Within harmonic transition-state theory on RPBE//rev-vdW-DF2, the reaction chd* → cyclo[CH2CHCHCHCHCH]* + H* on Rh(111) precovered with 1.9 (EtCp) per nm² (1.57 nm² cell, chd: 1,3-cyclohexadiene) (remark: may be too fast, as any rise to the separated fragments isn't counted) is found to have a log10 of the forward rate constant in s⁻¹ at 200 °C of 7.5, a log10 of the forward rate constant in s⁻¹ at 300 °C of 8.5 and a log10 of the forward rate constant in s⁻¹ at 400 °C of 9.2.